Calculated properties

Ni55W45 in the amorphous state, spin-unpolarized, bonds defined by d ≤ r_cov(A) + r_cov(B) + 0.45 Å; DFT-r2SCAN (remark: a learned potential made the glass); mean number of Ni neighbours of Ni: 5.26; mean number of W neighbours of Ni: 6.31; mean number of Ni neighbours of W: 7.71; mean number of W neighbours of W: 6.52